osbornite (TiN): theory against experiment

C44: measured: 163 GPa (cubic); 170 GPa (cubic) | calculated: rSCAN 173.5 GPa; LDA 177.8 GPa; GGA-PBEsol 169.9 GPa; HSE 187 GPa; RPBE+SOC 159.7 GPa; PET-OMat-S (machine-learned potential) 133 GPa; CHGNet 0.3.0 (machine-learned potential) 58.51 GPa; SCAN 178 GPa; revPBE 161.6 GPa; MS2 169.2 GPa; WC 169.6 GPa; r²SCAN 177.7 GPa; PBE0 187 GPa; GGA-PBE 163.7 GPa
C12: measured: 171 GPa (cubic); 165 GPa (cubic) | calculated: LAK 124.5 GPa; RPBE 123 GPa; GGA-PBE 127.8 GPa; vdW-DF-cx 125 GPa; GFN1-xTB (tight binding) 167.2 GPa; PET-MAD-S 1.6 (machine-learned potential) 103.4 GPa; HSE 147 GPa; MEAM (force field) 140.7 GPa; optB86b-vdW 125 GPa; SevenNet-0 (machine-learned potential) 122 GPa; PBE0 154 GPa; LDA 136.5 GPa; r²SCAN 136.7 GPa; rVV10 126 GPa
Young's modulus: measured: 350 GPa | calculated: GGA-PBEsol 492.9 GPa; HSE 516 GPa; HSEsol 542 GPa; MEAM (force field) 475.4 GPa; r²SCAN 495 GPa; revTPSS 483 GPa; LDA 524 GPa; optB86b-vdW 481 GPa; PBE0 511 GPa; BLYP 424 GPa; GGA-PBE 456.7 GPa; PW91 460.5 GPa; B3LYP 475 GPa; r²SCANh 512 GPa